How well do first-principles methods describe GdH3 (P63/mmc)?

Lattice constant c. Calculations give 6.579 Å with DFT-PBEsol. Measurements give 6.71 Å (LaF3 type (tysonite)) and 6.69 Å (Na3As type).

Lattice constant a. Calculations give 3.68 Å with DFT-PBEsol. Measurements give 3.73 Å (LaF3 type (tysonite)) and 3.75 Å (Na3As type).